First-principles data

| crystal | case | functional | remark | ¹⁷O C_Q [MHz] |
|---|---|---|---|---|
| amorphous InGaZnO4 | O atom (bonded to 2 In and 1 Ga; 3.36 Å from the defect) at an O vacancy holding two H (charge +2; as one H on metal and a hydroxyl; the missing O was bonded to 1 In, 1 Ga and 1 Zn; nearest metals Ga at 1.8 Å, In at 2.4 Å, Zn at 2.5 Å, Zn at 3.0 Å and Ga at 3.6 Å) | LAK on r2SCAN geometries | such values missed their lab check; a learned potential made the glass | 5.94 |